First-principles data

At the DFT-r2SCAN level, Nb1 S4 Sb1 [Cmmm, #65] (remark: doubtful: it includes the strain energy of another functional's geometry) shows a formation energy per atom of -0.6 eV atom⁻¹. At the PET-OMat-S (machine-learned potential) level, WC-type TaC shows a formation energy per atom of -0.2 eV atom⁻¹. When TaC (phase not stated) is measured, the formation enthalpy is -144.1 kJ/mol, or -0.7467 eV/atom (single crystal, 298.15 K, extrapolated to x = 1 from TaC_x data, oxygen bomb calorimetry). At the DFT-PBEsol level, Ge2 Sb1 Te5 Y1 [P3m1, #156] (remark: doubtful: it includes the strain energy of another functional's geometry) shows a formation energy per atom of -0.5 eV atom⁻¹. At the DFT-r2SCAN level, Pb2SbI [P3m1] shows a formation energy per atom of -0.4 eV atom⁻¹. At the DFT-r2SCAN level, Al1 In1 Sb6 Sc2 Y2 [P2/m, #10] shows a formation energy per atom of -0.7 eV atom⁻¹. At the DFT-PBE level, Nb1 Si4 Ta1 V2 [Pmmm, #47] (remark: doubtful: it includes the strain energy of another functional's geometry) shows a formation energy per atom of -0.3 eV atom⁻¹. According to WC, Re1 S4 V1 [P6̄m2, #187] (remark: doubtful: it includes the strain energy of another functional's geometry) has a formation energy per atom of -0.8 eV atom⁻¹. According to optB88-vdW, Ge3 Si5 V2 W2 [Pm, #6] has a formation energy per atom of 0.0 eV atom⁻¹.